MoSTe [Cm], -1.5% uniaxial strain along [010]; HSE06+D3(BJ); average volume per atom: 20 Å3/atom
tetragonal LaCuZnGa2 [I-4m2]; vdW-DF3-opt1; average volume per atom: 18 Å3/atom